When Pb_{In} (site 4 of 6) in In6PAs4Sb [P3m1] (on 1 of 18 sublattice sites) is calculated with DFT-r2SCAN (remark: doubtful), the substitution energy is 1.2 eV. When Ir_{Pt} in Pt2B [P63/mmc] (on 1 of 16 sublattice sites) is calculated with DFT-HSE06 (remark: doubtful: it includes the strain energy of another functional's geometry), the substitution energy is 0.3 eV.